Computed values

At the GGA-PBEsol level, an ordered alloy with Si substituting for 1 of 8 Ga atoms in GaAs [#216] (charge-neutral Ga7SiAs8 cell with F-43m symmetry, under [111] uniaxial tensile stress, remaining stresses zero) shows a true tensile stress at 15% strain of 11.3 GPa, a true tensile stress at 17.5% strain of 11.8 GPa, a true tensile stress at 18.8% strain of 11.7 GPa and a true tensile stress at 20% strain of 10.9 GPa.

At the r²SCAN level, an ordered alloy with In substituting for 1 of 2 Ga atoms in GaN [#186] (wurtzite-type, uncharged GaInN2 cell in space group P3m1 with full (0001) monolayers of In, [0001] tensile loading with all other stresses relaxed to zero) shows a true tensile stress at 1% strain of 2.69 GPa, a true tensile stress at 2.5% strain of 6.83 GPa, a true tensile stress at 5% strain of 13.6 GPa, a true tensile stress at 7.5% strain of 19.8 GPa, a true tensile stress at 10% strain of 25.0 GPa and a true tensile stress at 12.5% strain of 28.7 GPa.

At the RPBE level, Al [#225] (under uniaxial tension along [111], all other stress components relaxed) shows a true tensile stress at 15% strain of 8.37 GPa.

At the RPBE level, TaN [P-6m2] (WC-type structure, under a constant hydrostatic pressure of 4 GPa, in tension along [0001], other stresses relaxed, stress and strain counted from the hydrostatic state) shows a true tensile stress at 15% strain of 80.4 GPa.